Calculated properties

Calculations on InBaSr2 [P4mm] with DFT-r2SCAN yield a density of states N(E) averaged over approximately E_F ± 0.2 eV of 0.747 states/eV per atom and a mean Fermi speed of 3.384 10⁵ m/s.

With DFT-HSE06, we obtain for HfSc3N4 [Cmmm] a density of states N(E) averaged over approximately E_F ± 0.2 eV of 0.117 states/eV per atom, an isotropic shear modulus μ (Hill approximation) of 183.3 GPa, a Young's modulus (Voigt–Reuss–Hill average) of 435.9 GPa, a Poisson's ratio (Hill) of 0.189, a polycrystalline longitudinal sound velocity of 8.404 km s⁻¹ and a speed of sound (shear waves, polycrystal) of 5.205 km s⁻¹.

Calculations on ZrLu2N3 [P-3m1] with BLYP yield a density of states N(E) averaged over approximately E_F ± 0.2 eV of 0.187 states/eV per atom.

Calculations on Al2VZr [I4/mmm] with DFT-HSE06 yield a density of states N(E) averaged over approximately E_F ± 0.2 eV of 0.392 states/eV per atom and a mean Fermi speed of 5.260 10⁵ m/s.

Calculations on GaAlSrGe2 [I-4m2] with DFT-r2SCAN (remark: doubtful: it relaxed to a cell whose proportions differ from the given one's by over 8%) yield a density of states N(E) averaged over approximately E_F ± 0.2 eV of 0.194 states/eV per atom, an isotropically averaged Drude plasma energy of 3.128 eV, a free-carrier plasma energy in the ab plane of 3.084 eV, an intraband plasma frequency ω_p (E ∥ c) of 3.213 eV, a (ρλ)_avg over directions of 41.83 10⁻¹⁶ Ω m² and a basal-plane ρλ of 44.57 10⁻¹⁶ Ω m².

With r²SCAN+SOC, we obtain for ZnIrSr2C [P4/mmm] (on the lattice of Sr2IrAuC) a density of states N(E) averaged over approximately E_F ± 0.2 eV of 0.462 states/eV per atom.

With rVV10, we obtain for WNbSSe3 [P3m1] (+1.6% biaxial strain in the (0001) plane) a density of states N(E) averaged over approximately E_F ± 0.2 eV of 0.582 states/eV per atom, a strain energy per atom of 6.693 meV per atom and an average in-plane stress (σ_xx + σ_yy)/2 (tensile > 0) of 3.046 GPa.

Calculations on AlZr5C2 [P-6m2] with DFT-PBEsol yield a density of states N(E) averaged over approximately E_F ± 0.2 eV of 0.432 states/eV per atom, an isotropic shear modulus μ (Hill approximation) of 77.95 GPa, a Young's modulus (Voigt–Reuss–Hill average) of 194.0 GPa, a c11 of 256.8 GPa, a c12 of 78.88 GPa and a c13 of 64.29 GPa.

Calculations on TaYGe [P4/nmm] with DFT-PBEsol yield a density of states N(E) averaged over approximately E_F ± 0.2 eV of 0.989 states/eV per atom, an isotropically averaged Drude plasma energy of 3.161 eV, a free-carrier plasma energy in the ab plane of 3.312 eV, an intraband plasma frequency ω_p (E ∥ c) of 2.835 eV, a (ρλ)_avg over directions of 13.15 10⁻¹⁶ Ω m² and a basal-plane ρλ of 11.88 10⁻¹⁶ Ω m².

With HISS, we obtain for VCu [Pm-3m] (on the lattice of VRu) a density of states N(E) averaged over approximately E_F ± 0.2 eV of 0.258 states/eV per atom and a mean Fermi speed of 2.957 10⁵ m/s.

With DFT-PBEsol, we obtain for AgPt2Nb [P4/mmm] a density of states N(E) averaged over approximately E_F ± 0.2 eV of 0.706 states/eV per atom, a mean Fermi speed of 3.758 10⁵ m/s, a c11 of 248.6 GPa, a c12 of 258.0 GPa, a c13 of 150.7 GPa and a c33 of 372.1 GPa.

With r²SCAN-L, we obtain for Hf3Se2 [I4/mmm] (+0.5% uniaxial strain along [110]) a density of states N(E) averaged over approximately E_F ± 0.2 eV of 0.310 states/eV per atom.

Calculations on GaCu7 [Fm-3m] with DFT-PBEsol (remark: doubtful: the k-mesh, or the interpolation on it, may be too coarse) yield a density of states N(E) averaged over approximately E_F ± 0.2 eV of 0.255 states/eV per atom.

With rev-vdW-DF2, we obtain for Mo2GaC MAX phase [P63/mmc] a density of states N(E) averaged over approximately E_F ± 0.2 eV of 0.576 states/eV per atom.

With WC, we obtain for NiY [Pm-3m] (on the lattice of YPt) a density of states N(E) averaged over approximately E_F ± 0.2 eV of 0.734 states/eV per atom, a mean Fermi speed of 5.801 10⁵ m/s and a maximum atom-resolved spin moment of 0.000 μ_B.

With DFT-PBEsol, we obtain for Ti4S5 [I4/m] a density of states N(E) averaged over approximately E_F ± 0.2 eV of 0.688 states/eV per atom.